Within r2SCAN meta-GGA, NiAu2CuSn2 in Immm (+2.25% [001] uniaxial strain) is found to have a wavenumber of the lowest-lying optical phonon at the Brillouin zone centre (negative if imaginary) of 49.87 1/cm. GeSnTeSe in Cm was studied in HSE03, where its computed energy gap equals 0.47 eV. Within GGA-PBEsol, Sr2TeCl2 in P-3m1 is found to have an average volume per atom of 31.0 Å³/atom. CsCaCl3 in P4/mbm was studied in HSE06 hybrid DFT, where its computed energy gap equals 6.78 eV. Ge3STe2 in Cm was studied in GGA-PBEsol, where its shear sound speed (polycrystalline) equals 2.270 km s⁻¹ and its Debye temperature from elastic constants equals 259.6 K. FrAu3S2 in P-3m1 was studied in GGA-PBEsol, where its bulk modulus equals 11 GPa. 8H-SiC (under 2.5 GPa pressure) was studied in HSE06 hybrid DFT, where its computed energy gap equals 2.68 eV. Experimentally, SiC (8H, P63mc) at ambient pressure has a band gap of 2.86 eV (indirect, exciton gap). Nb6Mn4AgPd in I4/mmm was studied in SevenNet-0 (machine-learned potential), where its shear sound speed (polycrystalline) equals 2.398 km s⁻¹ and its Debye temperature from elastic constants equals 321.9 K. Within DD-RSH-CAM, Ca3AlAsO3 in P63/mmc is found to have a computed smallest valence-to-conduction band gap at the same k-point of 1.990 eV. Within SevenNet-l3i5 (machine-learned potential), Co4Mn3Fe in Im-3m is found to have a formation enthalpy of 0.04 eV/atom. Within MS2, PdSi in P4/nmm is found to have a D(E) averaged from about 0.2 eV below to about 0.2 eV above E_F of 0.244 states/eV per atom and an avg. Fermi velocity v_F of 7.117 10⁵ m/s. Within SOGGA11, Ge4SSe2Te in R3m (remark: doubtful: it relaxed to a cell whose proportions differ from the given one's by over 8%) is found to have a formation enthalpy of -0.16 eV/atom. Ca3InO in Pm-3m was studied in optB88-vdW, where its D(E) averaged from about 0.4 eV below to about 0.4 eV above E_F equals 0.556 states/eV per atom. Ta2W3C2N3 in P3m1 was studied in PET-OMAD-S (machine-learned potential), where its elastic stiffness c44 equals 177.9 GPa, its ν (Hill average) equals 0.264, its speed of sound (longitudinal, polycrystalline) equals 6.222 km s⁻¹, its shear sound speed (polycrystalline) equals 3.522 km s⁻¹ and its Debye temperature from elastic constants equals 533.4 K. KMg2Cd2Bi3 in R-3m was studied in PBEsol+D3(BJ), where its formation enthalpy equals -0.18 eV/atom. Within r2SCAN meta-GGA, Al2NP in P3m1 (+0.8% biaxial strain in the (11-20) plane) is found to have a strain perpendicular to the (11-20) plane of -0.529 %. Within PET-MAD-S 1.6 (machine-learned potential), Ge2Sn in Imm2 is found to have an average volume per atom of 26.9 Å³/atom. Within GGA-PBEsol, CdAl4As4S in R3m (-1% biaxial strain in the (10-10) plane) is found to have a static ε_r of 11.2. CaLaAu4 in Imm2 was studied in GGA-PBEsol, where its wavenumber of the lowest-lying optical phonon at the Brillouin zone centre (negative if imaginary) equals 42.64 1/cm. Within DFT-LDA, Na8SeO3 in Pm-3m (remark: doubtful: it includes the strain energy of another functional's geometry) is found to have a formation energy referenced to the Fm-3m phases of Na2Se and Na2O of 99.5 meV atom⁻¹. Within r2SCAN meta-GGA, La2CdSi2 in Immm is found to have a D(E) averaged from about 0.2 eV below to about 0.2 eV above E_F of 0.849 states/eV per atom, a ħω_p (directional average) of 3.191 eV and a directionally averaged resistivity–mean free path product of 17.02 10⁻¹⁶ Ω m². Within PET-OMat-S (machine-learned potential), Nb4AsP3 in C2 ((001)-plane biaxial strain: -1.5%) is found to have a wavenumber of the lowest-lying optical phonon at the Brillouin zone centre (negative if imaginary) of 145.8 1/cm. Within HSE06 hybrid DFT, BiTeF in R-3m is found to have a computed energy gap of 0.87 eV. Mg2Y in P6/mmm was studied in HISS, where its bulk modulus equals 41 GPa.